Calculated properties

europium manganese cobalt arsenide (EuMnCoAs2) (No. 119), -2.4% uniaxial strain along [110] | PBEsol (remark: doubtful) | mean density of states in a window of roughly ±0.2 eV centred on EF: 0.907 states/eV per atom | spin polarisation in the vicinity of the Fermi level: 30.00 %
RuRhCo2 (Cm), +1% biaxial strain in the (010) plane | PBEsol | mean density of states in a window of roughly ±0.2 eV centred on EF: 1.318 states/eV per atom | mean magnitude of the group velocity on the Fermi surface: 2.699 10⁵ m/s | spin polarisation in the vicinity of the Fermi level: -0.08 % | highest spin moment of any atom: 1.456 Bohr magnetons
Ti (P6/mmm), at 2 GPa | PBEsol (remark: doubtful: the average over energy may be far from the value at the Fermi level itself, and can even change the other way) | mean density of states in a window of roughly ±0.2 eV centred on EF: 0.962 states/eV per atom
Pb2FeI6 (Fm-3m) | PBE (remark: doubtful) | mean density of states in a window of roughly ±0.2 eV centred on EF: 0.331 states/eV per atom